{"compound": "Mo2IrZn", "space_group": "No. 123", "method": "r2SCAN meta-GGA", "lowest optical phonon at the zone centre (negative if imaginary) [cm⁻¹]": 94.32}
{"compound": "SrPbFeNbO6", "space_group": "No. 216", "method": "DFT (PBEsol)", "remark": "not the ground state", "formation energy [eV per atom]": -2.16}
{"compound": "In2GaAlP4", "space_group": "No. 25", "method": "ωB97X", "theoretical smallest direct gap [eV]": 6.530}
{"compound": "NiRu", "space_group": "No. 123", "method": "TM", "volume [Å³ per atom]": 12.0}
{"compound": "KSrP", "space_group": "F-43m", "method": "PET-OMat-S (machine-learned potential)", "formation energy [eV per atom]": -0.66}
{"compound": "GaAl3As2Sb2", "space_group": "No. 156", "system": "+3.38% shear strain between [0001] and [11-20]", "method": "DFT (PBEsol)", "remark": "without LO-TO splitting", "highest zone-center phonon frequency [cm⁻¹]": 353}
{"compound": "Co7In", "space_group": "No. 225", "method": "r2SCAN meta-GGA", "remark": "without LO-TO splitting", "highest zone-center phonon frequency [cm⁻¹]": 313}
{"compound": "Ga3BN2P2", "space_group": "P3m1", "system": "on the lattice of Al3BN2P2", "method": "MACE-MPA-0 (machine-learned potential)", "remark": "without LO-TO splitting", "highest zone-center phonon frequency [cm⁻¹]": 548}